First-principles data

With ωB97M-V//ωB97X-D3(BJ), we obtain for gaseous Se(CF3)2 (name: bis(trifluoromethyl)selenium) (remark: not checked against measurements) an adiabatic ionisation energy of 10.11 eV, an AEA of 0.77 eV and a vertical electron detachment energy of the anion of 2.79 eV.

With RPBE, we obtain for Ni diffusion in the fcc Cu matrix, away from grain boundaries (remark: the same calculation in r2SCAN missed its lab check) a substitutional Ni energy relative to the most stable Ni site there of 0.00 eV and an energy of the Ni_Cu–V_Cu pair relative to the most stable Ni state there of 0.99 eV.